Calculated properties

Task: estimate the DFT (r2SCAN) result for WCr2Ni9 (P4/mmm).
Answer: magnitude of ms(Cr) with SOC 2.81 μ_B and net spin moment μS from a spin-orbit calculation 6.23 μB per formula unit

Q: What does r²SCAN+rVV10 give for USe2Br (Cmcm)?
A: The magnitude of ms(U) with SOC is 1.35 μ_B and the magnitude of ms(Se) with SOC is 0.15 μ_B.

Task: estimate the DFT (r2SCAN) result for NiYbC2 (Amm2).
Answer: magnitude of ms(Yb) with SOC 0.22 μ_B and net spin moment μS from a spin-orbit calculation 0.23 μB per formula unit

Q: What does DFT (r2SCAN) give for AlAu4Mn (C2/m)?
A: The magnitude of ms(Mn) with SOC is 4.16 μ_B.